When SnSi2C3 (Cm) (-1.5% biaxial strain in the (001) plane) is calculated with PET-OMat-S (machine-learned potential), the energy difference ΔE with respect to the unstrained lattice is 7.659 meV/atom and the half-trace of the in-plane stress tensor (compression negative) is -6.801 GPa.